Simulation summary

titanium disilicide (TiSi2) [Cmcm, No. 63], freestanding 1.14 nm thick membrane with (110) surface orientation, made, 20-layer slab, Si-terminated on both sides, outermost Si–Si interlayer spacing 0.40 Å before relaxation, transport along [001] at 300 K, projected onto atomic spheres
functional: r²SCAN
share of the ballistic conductance (layer 7 from the top, Si): 0.9 %
share of the ballistic conductance (layer 8 from the top, Si): 0.6 %
share of the ballistic conductance (layer 9 from the top, Si): 1.1 %
share of the ballistic conductance (layer 10 from the top, Ti): 7.5 %

tantalum disilicide (TaSi2) [P6_222, No. 180], freestanding 0.78 nm thick membrane with (10-10) surface orientation, made, 11-layer slab, Si-terminated on both sides, outermost Si–Si interlayer spacing 0.66 Å before relaxation, transport along [1-210] at 300 K, projected onto atomic spheres
functional: r²SCAN
share of the ballistic conductance (layer 1 from the top, Si): 9.4 %
share of the ballistic conductance (layer 2 from the top, Si): 3.1 %
share of the ballistic conductance (layer 3 from the top, Ta): 22.5 %
share of the ballistic conductance (layer 4 from the top, Si): 2.6 %
share of the ballistic conductance (layer 5 from the top, Si): 2.7 %
share of the ballistic conductance (layer 6 from the top, Ta): 16.7 %

PtAl [P2_13, No. 198], freestanding 4.88 nm thick membrane with (100) surface orientation, made, slab of 40 atomic layers ending in Al/Pt on each side, both truncated 0.92 Å above the next Al/Pt plane, 300 K, current flow along the in-plane <100> axis of higher conductance, resolved by atomic-sphere projection
functional: r²SCAN
share of the ballistic conductance (layer 19 from the top, Al/Pt): 2.2 %
share of the ballistic conductance (layer 20 from the top, Al/Pt): 2.3 %
share of the ballistic conductance (layer 21 from the top, Al/Pt): 2.2 %
share of the ballistic conductance (layer 22 from the top, Al/Pt): 2.4 %
share of the ballistic conductance (layer 23 from the top, Al/Pt): 2.2 %
share of the ballistic conductance (layer 24 from the top, Al/Pt): 2.3 %

Pt2Al3 [P-3m1, No. 164], freestanding 1.9 nm thick membrane with (10-10) surface orientation, made, 16 atomic layers, Al-terminated on both sides, T = 300 K, transport along [1-210], projected onto atomic spheres
functional: r²SCAN
share of the ballistic conductance (layer 1 from the top, Al): 1.8 %
share of the ballistic conductance (layer 2 from the top, Al/Pt): 7.1 %
share of the ballistic conductance (layer 3 from the top, Al/Pt): 8.0 %
share of the ballistic conductance (layer 4 from the top, Al): 1.0 %
share of the ballistic conductance (layer 5 from the top, Al/Pt): 10.2 %
share of the ballistic conductance (layer 6 from the top, Al/Pt): 10.7 %

zirconium trialuminide (Al3Zr) [I4/mmm, No. 139], freestanding 5.38 nm thick membrane with (001) surface orientation, made, D0₂₃, 37 layers, double-sided Al termination with the cleavage plane 2.14 Å above the next Al/Zr layer, 300 K, conduction along [010], sphere-projected per atom
functional: r²SCAN
share of the ballistic conductance (layer 7 from the top, Al): 1.2 %
share of the ballistic conductance (layer 8 from the top, Al): 0.7 %
share of the ballistic conductance (layer 9 from the top, Zr): 5.4 %
share of the ballistic conductance (layer 10 from the top, Al): 1.2 %
share of the ballistic conductance (layer 11 from the top, Zr): 5.5 %
share of the ballistic conductance (layer 12 from the top, Al): 0.6 %